AlV3Zr2 in R-3m was studied in r2SCAN, where its mean atomic volume equals 17.5 A^3/atom. Within r2SCAN, LaMg11Ni in C2/m is found to have a wavelength of the dip in reflectivity of 470 nm and a dip reflectance of 68 %. Within r2SCAN, Cu2La2Pd5 in P4/mmm is found to have an ω_p of 3.63 eV, an rms band velocity at the Fermi level of 5.38 ×10⁵ m/s, a ρ_0λ product of 21.8 ×10⁻¹⁶ Ω m², a lowest Drude plasma frequency of 3.51 eV, a largest principal plasma frequency of 3.86 eV and a ρ × λ (best axis) of 18.4 ×10⁻¹⁶ Ω m². Al5CoGd in P4/mmm was studied in r2SCAN, where its free-carrier plasma energy without interband screening equals 3.72 eV, its energy of the lowest plasmon mode equals 15.85 eV, its α_s (opaque sample) equals 46 %, its visible light transmission (VLT) through a 10 nm film equals 22 % and its mean imaginary dielectric constant ε₂ due to interband transitions at wavelengths of 800 to 2500 nm equals 25. Within r2SCAN+rVV10, AsCsCuRb in P2_1/m is found to have a hole effective mass along b of 1.1 m0, an effective hole mass along a direction 5° from the a axis of 1.2 m0 and a hole mass 5° off the ab-plane normal of 7.4 m0. Within r2SCAN+rVV10, AtH4P in P4/nmm is found to have an effective mass of electrons of 0.42 m0. Fr2Te in Fm-3m was studied in r2SCAN+rVV10, where its shear modulus of elasticity equals 3.5 GPa, its Young's modulus equals 9.6 GPa, its Poisson's coefficient ν equals 0.36, its density equals 5.23 g/cm3, its hydrostatic bulk modulus equals 11.7 GPa and its universal anisotropy index (5G_V/G_R + K_V/K_R − 6) equals 0.05. CuF7Os in Imma was studied in r2SCAN, where its computed minimum vertical gap between the valence and conduction bands equals 1.27 eV and its bandgap calculated with spin–orbit coupling (SOC) equals 1.07 eV. Ag3Pt5 in Amm2 was studied in r2SCAN, where its second-order elastic constant C11 equals 328 GPa, its second-order elastic constant C12 equals 163 GPa, its second-order elastic constant C13 equals 129 GPa, its second-order elastic constant C22 equals 245 GPa, its second-order elastic constant C23 equals 176 GPa and its second-order elastic constant C33 equals 250 GPa. BiCaO5P in P-1 was studied in r2SCAN shifted to the HSE06 gap, where its n (λ = 589 nm, E at 23° to c) equals 1.88, its n (λ = 589 nm, E at 24° to a) equals 1.92 and its n (λ = 589 nm, E at 22° to b) equals 1.94. Within r2SCAN, L21 GaMnRu2 is found to have a mean atomic volume of 13.2 A^3/atom. Within r2SCAN, Sr2Pt4Sn3Bi in P-4m2 is found to have a mean atomic volume of 23.9 A^3/atom. Within r2SCAN, La2Ni2Zn in P4/mbm is found to have a worst-axis resistivity scaling figure of merit ρ_0 × λ of 19.3 ×10⁻¹⁶ Ω m². Within r2SCAN+rVV10, C18H14Cl2OTi in P-1 is found to have a ⟨q_Bader⟩(Ti) of 2.00 e, a ⟨q_Bader⟩(H) of 0.07 e, a ⟨q_Bader⟩(C) of -0.04 e, a ⟨q_Bader⟩(O) of -1.17 e and a ⟨q_Bader⟩(Cl) of -0.61 e. Within r2SCAN, O6SnTeZn in P-31c is found to have a mean atomic volume of 11.2 A^3/atom. CaCu5-type Co5Th was studied in r2SCAN, where its on-site magnetic moment m_Th equals -0.31 μB. Within r2SCAN, Ce2N4U in Pbam is found to have a saturation magnetisation μ_0M_s of 0.22 T and a degree of spin polarisation at the Fermi energy of 100 %. SrIn2Bi2 in P63/mmc was studied in r2SCAN+rVV10, where its mean atomic volume equals 35.5 A^3/atom. Within r2SCAN+U shifted to the HSE06 gap, MoNa3O8Y3 in C2/m is found to have a n (λ = 589 nm, E at 11° to a) of 1.84, a n (λ = 589 nm, E at 46° to c) of 1.99 and a n_b(589 nm) of 2.03. Within r2SCAN, Al2HfSc4 in R-3m is found to have a worst-axis resistivity scaling figure of merit ρ_0 × λ of 42.4 ×10⁻¹⁶ Ω m². Within r2SCAN+rVV10, Ba2BiSbSe5 in Cmc2_1 is found to have a ⟨q_Bader⟩(Ba) of 1.46 e, a ⟨q_Bader⟩(Bi) of 1.14 e, a ⟨q_Bader⟩(Sb) of 0.94 e and a ⟨q_Bader⟩(Se) of -1.00 e. Within r2SCAN, Ba2F2Se3V in Pnma is found to have a mean atomic volume of 24.8 A^3/atom. Within r2SCAN+U, CoNa3O4 in Fmm2 is found to have an E_above_hull of 95 meV per atom and a density of 3.15 g/cm3. Within r2SCAN, Ag6Ca2Pd in C2/m is found to have a ⟨q_Bader⟩(Ca) of 1.36 e, a ⟨q_Bader⟩(Pd) of -0.88 e and a ⟨q_Bader⟩(Ag) of -0.31 e.